Computed values

Crystal	Space group	Method	Remark	Result
Pb2HfZrO6	R3, No. 146	r²SCAN	without LO-TO splitting	maximum zone-center phonon frequency (no LO-TO splitting) 663 cm⁻¹
CaSr3S4	P4/mmm, No. 123	HSE	-	calculated bandgap 3.43 eV